Calculated properties

We ran LAK on trigonal CaCd₂P₂ (112̄0) (P3̄m1, trigonal) (8.5 Å film) and found that its electron affinity is 3.38 eV.
When the (10-10) surface of wurtzite InAs (P63mc) (11.2 Å film) is calculated with GGA-PBEsol, the electron affinity is 4.30 eV. As measured, InAs (phase not stated) has an electron affinity of 4.9 eV (vacuum-cleaved surface).
We ran HSE06 on a freestanding sheet of Ga₈Te₃SeS₄ (remark: doubtful) and found that its electron affinity is 3.55 eV.
When hexagonal ZrSiC₂ (112̄0) (P6₃mc, hexagonal) (6.6 Å film) is calculated with revPBE, the electron affinity is 2.41 eV.
We ran r²SCAN on the (001) surface of TiO2(B) (C2/m) (18.8 Å film) and found that its electron affinity is 4.27 eV. As measured, TiO2 (rutile, P42/mnm) has an electron affinity of 4 eV (single crystal, vacuum-reduced n-type, derived using Au work function 4.9 eV, Au Schottky barrier height).
When a freestanding sheet of trigonal platinum disulfide (P3̄m1, trigonal) (2 layers) is calculated with optB88-vdW, the electron affinity is 4.90 eV.
When a sheet of In3GaTeSe3 (Cm) (2 layers) is calculated with PBE+D3 (remark: doubtful), the electron affinity is 4.66 eV.
We ran GGA-PBEsol on the (010) surface of Be3Zn3S4Se2 (Cm) (11.2 Å film) and found that its electron affinity is 3.31 eV.
When the (100) surface of Al3As2Sb (I-4m2) (8.3 Å film) is calculated with rSCAN, the electron affinity is 4.21 eV.
When the (11-20) surface of wurtzite GaP (P63mc) (5.7 Å film) is calculated with HSE06@PBE, the electron affinity is 4.34 eV. As measured, GaP (cubic, F-43m) has an electron affinity of 4 eV.
When a freestanding sheet of rhombohedral bismuth telluride (R3̄m, rhombohedral) (2 layers) is calculated with PBE+D3(BJ), the electron affinity is 4.41 eV. Experimentally, Bi2Te3 (R-3m) has an electron affinity of 5.2 eV.
We ran GGA-PBE on trigonal InGaSb₂ (112̄0) (P3m1, trigonal) (9.1 Å film) and found that its electron affinity is 3.83 eV.
We ran RPBE on rhombohedral Zn₅S₃Se₂ (112̄0) (R3m, rhombohedral) (5.9 Å film) and found that its electron affinity is 3.16 eV.
We ran GGA-PBE on the (110) surface of chalcopyrite AgInSe2 (I-42d) (10.9 Å film) and found that its electron affinity is 4.70 eV.
We ran HSE06 on monoclinic sodium hydrosulfide (110) (P2₁/m, monoclinic) (8.7 Å film) and found that its electron affinity is 1.49 eV.
When rhombohedral Cd₃Zn₂S₃Se₂ (112̄0) (R3m, rhombohedral) (8.1 Å film) is calculated with GGA-PBE, the electron affinity is 4.07 eV.